Computed values

compound	symmetry	method	remark	net magnetic moment μ [μB per atom]
Ca₂ZnN	Cmcm	PBEsol	-	0.0
NaSi₂N₃	Cmc2₁	r2SCAN	-	0.0
CaPd₃Si₂	C2/m	r2SCAN	-	0.0
Ti₃Sb	I4/mcm	r2SCAN	the magnetic order is undecided	0.0
Li₅NbO₅	C2/m	r2SCAN	-	0.0
HgZn2Te3	Cc	r2SCAN+rVV10	-	0.0
Ti₂TcFe	Fm3̄m	r2SCAN	-	0.1
Li11Mn12(BO3)12	P1	r2SCAN+U	the magnetic order is undecided	0.0
HfTa2B2	P4/mbm	r2SCAN	-	0.0
Pt3Si	Pm-3m	r2SCAN	-	0.0
anti-CdI2-type Ti2O	P-3m1	r2SCAN	-	0.0
LaPd₂In	P6₃/mmc	r2SCAN+rVV10	-	0.0
Rh₄Zn₃As	P4/mmm	r2SCAN+rVV10	-	0.0
TlPt₂S₃	P3̄m1	r2SCAN	-	0.0
RbMnF₄·H₂O	C2/c	r2SCAN+U	-	0.0
RbFeTi₃O₈	Cm	r2SCAN+U	-	0.0